Calculated properties

Calculations on a small hole polaron in chalcopyrite BeGeAs2 with r2SCAN meta-GGA (remark: no self-trapped carrier was found) yield a stabilisation energy of the self-trapped state of 0.00 eV. With r²SCAN with HSE06 band edges, we obtain for V on Be's site in Be4Te3Se (P-4m2) (site 2g at 0 0.5 0.61) a transition level ε(+1/0) measured from the VBM of 0.67 eV, a transition level ε(+1/0) measured down from the CBM of 1.96 eV, a transition level ε(0/−1) measured from the VBM of 2.42 eV and a transition level ε(0/−1) measured down from the CBM of 0.21 eV. Calculations on F on S's site in Cu2InAlS4 (I-4) with HSE06 hybrid DFT (remark: further charges may be stable) yield a transition level ε(+1/−1) measured from the VBM of 1.32 eV and a transition level ε(+1/−1) measured down from the CBM of 0.75 eV. With HSE06 hybrid DFT, we obtain for the (100) surface of MgAs2 (I4122) (ending in 2 As over As, from the bulk band edges) a valence band maximum below the vacuum level of 5.93 eV. With r2SCAN meta-GGA, we obtain for a BaSr3O4(210) slab (Pm-3m) (outermost layer BaSrO2, subsurface Sr2O2, from the bulk band edges) a valence band maximum below the vacuum level of 3.27 eV. Calculations on F_S in Cu2SiS3 (Cmc21) (site 4a at 0 0.34 0.84) with r²SCAN with HSE06 band edges yield a transition level ε(+1/0) measured from the VBM of 0.76 eV, a transition level ε(+1/0) measured down from the CBM of 1.63 eV, a transition level ε(0/−1) measured from the VBM of 0.76 eV and a transition level ε(0/−1) measured down from the CBM of 1.63 eV. Calculations on Vac_H in potassium hydride (Fm-3m) with HSE06 hybrid DFT yield a transition level ε(+1/0) measured from the VBM of 2.87 eV, a transition level ε(+1/0) measured down from the CBM of 1.63 eV, a transition level ε(0/−1) measured from the VBM of 4.31 eV and a transition level ε(0/−1) measured down from the CBM of 0.19 eV. Calculations on Pb_Tl in Tl2SiS3 (P-1) (site 2i at 0.31 0.26 0.61) with r²SCAN+rVV10 with HSE06 band edges yield an emission linewidth at 300 K for hole capture by the 0 charge state of 0.38 eV. Calculations on S_F in cubic perovskite cesium calcium fluoride (Pm-3m) (in the growth that favours it most) with r²SCAN with HSE06 band edges (remark: further charges may be stable) yield a formation energy at the VBM for charge state +3 of -4.88 eV, a formation energy at the VBM for charge state +2 of -3.08 eV, a formation energy at the VBM for charge state +1 of -0.59 eV, a formation energy at the VBM for charge state 0 of 2.66 eV and a formation energy at the VBM for charge state -1 of 7.64 eV. Calculations on a potassium trisulfide(010) slab (Cmc21) (outermost layer S, subsurface 2 S, from the bulk band edges) with HSE06 hybrid DFT yield an EA of 2.94 eV. Calculations on a NaAg2(100) slab (Fd-3m) (outermost layer Na, subsurface 2 Ag and, on the other side, outermost layer 2 Ag, subsurface Na) with r2SCAN meta-GGA yield an average surface energy of 0.70 J/m2 and a directionally averaged mean tensile surface stress f of 0.5 N/m. With r2SCAN meta-GGA, we obtain for a Zr(AsO4)F(010) slab (C2/m) (outermost layer O, subsurface ZrAsO2F) an occupied surface-state energy relative to the VBM of 0.16 eV, an energy of the lowest unoccupied surface state below the CBM of 0.23 eV and an average surface stress (fxx + fyy)/2 (positive in tension) of 0.2 N/m.